Calculated properties

cadmium(II) telluride, substitutional Ru impurity at the Cd site (Ru_Cd)
functional: r2SCAN+rVV10
remark: the spin is unsure
local magnetic moment on the Ru atom in charge state -1, within its PAW sphere: 2.17 μB